Task: estimate the HISS result for Ca2YS3 (P-3m1).
Answer: bulk modulus 74 GPa

Q: What does PET-OMat-S (machine-learned potential) give for TiW3Co8 (P3m1) (remark: without LO-TO splitting)?
A: The highest zone-center phonon is 391 cm-1.

Q: What does TPSSh give for K2Al2Se3S (Pm)?
A: The onset of strong absorption (10 per μm) is 4.848 eV, the reflectance at 589 nm is 11.71 %, the refractive index at 589 nm is 2.041, the extinction coefficient at 589 nm is 0.000, the refractive index at 193 nm is 2.679 and the extinction coefficient at 193 nm is 1.287.

Q: What does HSE06 give for TiNiSi2 (Cmcm)?
A: The density of states within about 0.2 eV of the Fermi level is 0.179 states/eV per atom.

Task: estimate the PBEsol result for double perovskite Ba2CdWO6 (Fm-3m) (at 6 GPa).
Answer: lowest optical phonon at the zone centre (negative if imaginary) -118.4 cm⁻¹, mean electronic relative permittivity 4.871, long-wavelength refractive index (mean over directions) 2.207 and birefringence (extraordinary less ordinary index) 0.000

Q: What does HSE06 give for Ta2Co3Al3 (P4mm) (remark: doubtful: it includes the strain energy of another functional's geometry)?
A: The formation energy is -0.04 eV/atom.

Task: estimate the HSE06 result for Ta2VO6 (P42/mnm) (remark: not the ground state).
Answer: largest spin moment on one atom 2.342 μB

Task: estimate the PET-OMat-S (machine-learned potential) result for Nb3CrC2N2 (P3m1).
Answer: volume 10.5 Å³/atom

Q: What does r2SCAN give for NbTaAl (P63/mmc)?
A: The density of states within about 0.2 eV of the Fermi level is 0.622 states/eV per atom, the shear modulus (Hill average) is 69.98 GPa, the Young's modulus (Hill average) is 185.4 GPa, the elastic constant C11 is 277.6 GPa, the elastic constant C12 is 158.2 GPa and the elastic constant C13 is 83.81 GPa.

Q: What does HSE06+BSE give for zirconium oxide (ZrO2) (Pbcn)?
A: The binding energy of the lowest direct exciton is 0.487 eV, the energy of the lowest bright exciton is 5.495 eV and the refractive index at 589 nm with excitons is 2.248.
Measurements on ZrO2 (cubic, Fm-3m) find a refractive index of 2.15 (gemstone cubic zirconia).

Task: estimate the CAM-B3LYP result for KGaTe2 (I-42d).
Answer: calculated band gap 4.40 eV

Task: estimate the PBEsol result for beta-trilithium tantalate (uniaxially strained by -2% along [100]).
Answer: energy relative to the unstrained cell 1.270 meV/atom and uniaxial stress, positive in tension -1.976 GPa

Task: estimate the r2SCAN result for Ga2AlBP3Sb (P3m1).
Answer: density of states within about 0.2 eV of the Fermi level 0.131 states/eV per atom

Task: estimate the rev-vdW-DF2 result for HI3 (P21/m).
Answer: median energy of the optical transitions 2.654 eV

Q: What does LDA give for NbVI6 (P-31m) (uniaxially strained by -1.5% along [11-20])?
A: The density of states within about 0.2 eV of the Fermi level is 0.755 states/eV per atom, the spin polarisation near the Fermi level is 68.97 % and the largest spin moment on one atom is 2.260 μB.

Task: estimate the LAK result for MnP-type iridium monosilicide (Pnma) (uniaxially strained by +3% along [010]).
Answer: density of states within about 0.2 eV of the Fermi level 0.468 states/eV per atom